With optB88-vdW, we obtain for ZrMo3Te8 [#6] (remark: doubtful: it includes the strain energy of another functional's geometry) an enthalpy of formation of -0.33 eV per atom.

With r2SCAN+rVV10, we obtain for WMoS2Te2 [P-6m2] (+1.6% biaxial strain in the (10-10) plane) a strain energy per atom of 3.575 meV per atom and a mean biaxial stress (tension positive) of 1.666 GPa.

Calculations on rock-salt HfC (-2% (001) biaxial strain) with DFT-PBE yield a lowest q = 0 optical phonon frequency ν_opt (minus sign if imaginary) of 394.5 cm-1.

With PET-OMAD-S (machine-learned potential), we obtain for WMoO6 [Fm-3m] a lowest q = 0 optical phonon frequency ν_opt (minus sign if imaginary) of -239.7 cm-1.

Calculations on CoSb2 [#58] with WC yield a near-Fermi-level density of states (DOS, window half-width ≈ 0.2 eV) of 0.311 states/eV per atom.

With DFT-PBEsol, we obtain for SrAl2ZrO6 [#123] a volume per atom of 10.0 Å3/atom.

Calculations on SrZnH4 [#123] with AM05 yield a volume per atom of 11.5 Å3/atom.

Calculations on a sheet of GeBiSbS4 with DFT-HSE06 (remark: doubtful) yield an ionization potential of 6.52 eV.

Calculations on TiCoCuAg [#99] with PET-OMat-S (machine-learned potential) yield a bulk modulus B0 of 125 GPa.

Calculations on fluorite-type MgF2 (-2% [110] uniaxial strain) with DFT-PBE (remark: doubtful) yield a reciprocal of the direction-averaged inverse hole effective mass of 2.012 m_0.

Calculations on TiSi4C5 [#160] with PET-OMat-S (machine-learned potential) yield an enthalpy of formation of -0.18 eV per atom.

Calculations on MnAu2 [#139] (at 15 GPa) with CHGNet 0.3.0 (machine-learned potential) (remark: without LO-TO splitting) yield a highest optical phonon frequency at Γ of 183 cm-1.

Calculations on HfTiSi4 [#38] (-3% (001) biaxial strain) with DFT-PBE yield a lattice parameter along the a axis of 3.508 Å, a cell length b of 3.504 Å, a lattice parameter c of 14.50 Å, a calculated density of 6.312 g/cc, a mean NN distance of 2.480 Å and a shortest bond length from Si to its first coordination sphere of 2.367 Å.

With SevenNet-0 (machine-learned potential), we obtain for orthorhombic MgSiN2 [Pna21] (-2% uniaxial strain along [100]) a strain energy per atom of 2.986 meV per atom and an applied uniaxial stress (σ > 0 for tension) of -4.347 GPa.

Calculations on Cd2Zn2S3Se [#25] with DFT (LDA) yield an enthalpy of formation of -0.72 eV per atom.

Calculations on In5AlP6 [#156] with PBEsol+D3(BJ) yield a bulk modulus B0 of 73 GPa.